Simulation summary

We ran HSE on a Si atom (bonded to 3 O at 1.66 to 1.71 Å and 1 Si at 2.48 Å; 1.3 Å from the defect's centre; 5.4 Å into the amorphous SiO2 from the interface) at an O vacancy (charge 0; 5.4 Å into the amorphous SiO2 from the interface) in a stack of heterostructure of SiO2 on 4H-SiC with (1-100) substrate orientation (remark: one small model of the interface) and found that its IAO atomic charge of silicon in the electronic ground state is 1.42 e.